According to HSE12, Mn3HgSe2Te2 (P3m1) (remark: not the ground state) has a magnetic moment of 1.88 μB per atom.

At the r2SCAN meta-GGA level, Er$_2$Ni$_2$Al (Immm, #71) shows a magnetic moment of 1.17 μB per atom.

At the DFT (PBEsol) level, EuVNiAs$_2$ (I-4m2, #119) shows a magnetic moment of 1.60 μB per atom.

At the optB88-vdW level, MoVS3Te (P3m1) shows a magnetic moment of 0.13 μB per atom.

At the r2SCAN+rVV10 level, Ca2VO4 (I4/mmm) shows a magnetic moment of 0.14 μB per atom.

At the r2SCAN+D3(BJ)-ATM level, O (P4$_2$/mnm, #136) (at 1.5 GPa) shows a magnetic moment of 1.00 μB per atom.

At the r2SCAN+rVV10 level, ZnRhF$_6$ (R-3, #148) (+1.6% biaxial strain in the (0001) plane) shows a magnetic moment of 0.12 μB per atom.

According to r2SCANh, Rb$_2$MnSnS$_4$ (I-42m, #121) has a magnetic moment of 0.00 μB per atom.